BaSrFeSbO<sub>6</sub> (F-43m, no. 216) by r²SCAN (remark: doubtful) => hole mass (harmonic mean over directions) 0.666 m_e
OsS2Br12 (C2/m) by HSE12s => largest spin moment on one atom 1.465 μB
HfO<sub>3</sub> (Cmcm, no. 63) by DFT-LDA => volume 11.3 Å³/atom
Hf<sub>2</sub>Zr<sub>2</sub>SSe<sub>7</sub> (P3m1, no. 156) by HSE => calculated smallest direct gap 1.848 eV
SiBi<sub>4</sub>Se<sub>7</sub> (P-3m1, no. 164), biaxially strained by -1.5% in the (0001) plane by SCAN0 => calculated band gap 1.54 eV
InGa<sub>3</sub>PSb<sub>3</sub> (Amm2, no. 38), biaxially strained by -1.5% in the (100) plane by r²SCAN => longest distance from Sb to its first shell of neighbours 2.785 Å, strain normal to the (100) plane 0.888 %
MgInFeCl<sub>6</sub> (P312, no. 149) by GGA-PBEsol => volume 23.1 Å³/atom
LaAu (P6<sub>3</sub>/mmc, no. 194), lattice fixed to that of LaPt by BEEF-vdW => density of states within about 0.2 eV of the Fermi level 1.288 states/eV per atom, mean Fermi velocity 2.780 10⁵ m/s
SnH<sub>3</sub>BrClF (Pnma, no. 62) by rVV10 => lowest optical phonon at the zone centre (negative if imaginary) 14.98 cm⁻¹
AlGa<sub>4</sub>NP<sub>4</sub> (R3m, no. 160), biaxially strained by -1.5% in the (0001) plane by HSE => calculated smallest direct gap 0.848 eV, energy relative to the unstrained cell 5.761 meV/atom, mean in-plane stress, positive in tension -3.433 GPa
Co<sub>4</sub>PtNi (P-6m2, no. 187) by MACE-MPA-0 (machine-learned potential) => energy of formation 0.04 eV/atom
PdNi2Al (P4/mmm) by PET-OMat-S (machine-learned potential) => elastic constant C44 101.0 GPa, Poisson's ratio (Hill average) 0.336, longitudinal speed of sound in a polycrystal 5.667 km/s, transverse speed of sound in a polycrystal 2.819 km/s, elastic Debye temperature 405.9 K
SnBi<sub>4</sub>S<sub>7</sub> (Cm, no. 8) by GGA-PBEsol => mean electron mass 0.24 m_e
LaFeO<sub>3</sub> (R-3c, no. 167), 90-degree spiral spin configuration by PBEsol+U (remark: doubtful) => energy relative to the parallel start -152.1 meV per Fe atom
Cs<sub>2</sub>U<sub>2</sub>O<sub>7</sub> (C2/m, no. 12), ε<sub>biax</sub> = +2.25% in the (001) plane, all other strains zero by r²SCAN => mean distance to the nearest neighbour 2.172 Å, shortest distance from O to its first shell of neighbours 1.844 Å, longest distance from O to its first shell of neighbours 2.352 Å
ordered W<sub>0.5</sub>Mo<sub>0.5</sub>Pd<sub>2</sub> (P4/mmm, no. 123), shear strain of +4.5% between the [001] and [110] directions by MACE-MPA-0 (machine-learned potential) => energy relative to the unstrained cell 10.19 meV/atom, shear stress 4.732 GPa
C<sub>4</sub>H<sub>9</sub>PO<sub>4</sub>S (Pc, no. 7) by optB88-vdW => calculated smallest direct gap 3.993 eV
C<sub>6</sub>H<sub>14</sub>CuN<sub>4</sub>O<sub>12</sub> (P-1, no. 2) by rVV10 => largest spin moment on one atom 0.663 μB
TaSn3S2Se6 (P2/m) by rev-vdW-DF2 => lattice constant a 6.033 Å, lattice constant b 3.711 Å, lattice constant c 13.41 Å, density 5.944 g/cm³, mean distance to the nearest neighbour 2.620 Å, β of the conventional cell 90.03 °
AcCd2BiO6 (R3), -2.4% biaxial strain in the (0001) plane by r²SCAN (remark: doubtful) => hole mass (harmonic mean over directions) 3.017 m_e
BiF<sub>3</sub> (P6<sub>3</sub>/mmc, no. 194), under 10 GPa pressure by GGA-PBEsol => onset of strong absorption (10 per μm) 5.499 eV, reflectance at 589 nm 12.14 %, refractive index at 589 nm 2.070, extinction coefficient at 589 nm 0.000, extinction coefficient at 193 nm 1.342; vs expt.: BiF3 (phase not stated) at ambient pressure: refractive index = 1.74 (at 589 nm)
NaP<sub>3</sub>O<sub>8</sub> (C2/m, no. 12) by DSH => calculated smallest direct gap 9.697 eV
MgZn<sub>5</sub>STe<sub>3</sub>Se<sub>2</sub> (Pm, no. 6) by HSE => lattice constant a 7.256 Å, lattice constant b 4.181 Å, lattice constant c 10.27 Å, density 4.924 g/cm³, mean distance to the nearest neighbour 2.505 Å, β of the conventional cell 90.42 °
YTeF (P4/nmm, no. 129) by HSE => calculated band gap 1.05 eV
Ge5Si8C (R3m), -3% biaxial strain in the (0001) plane, other dimensions held by GGA-PBEsol => density of states within about 0.4 eV of the Fermi level 0.106 states/eV per atom, energy relative to the unstrained cell 24.87 meV/atom, mean in-plane stress, positive in tension -7.109 GPa
Ru2Al3 (I4/mmm), at 2.5 GPa by r²SCAN => density of states within about 0.2 eV of the Fermi level 0.228 states/eV per atom
HfPd3Si5 (Imm2) by MACE-MPA-0 (machine-learned potential) => volume 17.3 Å³/atom
Hg<sub>2</sub>Zn<sub>3</sub>S<sub>4</sub>Se (I-4m2, no. 119) by GGA-PBEsol (remark: without LO-TO splitting) => top optical phonon 300 cm-1
gamma-InSe (R3m, no. 160), uniaxially strained by -1% along [1-100] by HSE06+D3 => calculated band gap 1.28 eV; vs expt.: unstrained InSe (γ, R3m): band gap = 1.25 eV (single crystal, 298 K, PL peak energy, exfoliated multilayer flake about 20 nm thick, photoluminescence)
SnSTe (P-6m2) by r2SCAN+rVV10 => density of states within about 0.2 eV of the Fermi level 0.379 states/eV per atom
Sb<sub>2</sub>As<sub>2</sub>Se<sub>3</sub>Te<sub>3</sub> (R3m, no. 160) by MACE-MPA-0+D3(BJ) (machine-learned potential) => bulk modulus 33 GPa
ZrFeRu4 (F-43m) by r²SCAN => volume 15.6 Å³/atom